Calculated properties

When Al₂CdSe₃Te (space group No. 1) is calculated with BEEF-vdW, the heat of formation is -0.73 eV/atom.

We ran GGA-PBEsol on SnNb4Ge5 (space group R3m) and found that its heat of formation is 0.04 eV/atom.

We ran MS-PBEl on Si₂Ta₃Ti (space group No. 42) ((001)-plane biaxial strain: +1%) and found that its electronic DOS in a window of about ±0.2 eV centered on the Fermi energy is 0.599 states/eV per atom.

When Ti4Co2Al3Ga3 (space group I4/mmm) is calculated with PET-OMat-S (machine-learned potential), the S-wave velocity of the polycrystalline material is 3.586 km/s and the θD from elastic constants is 485.5 K.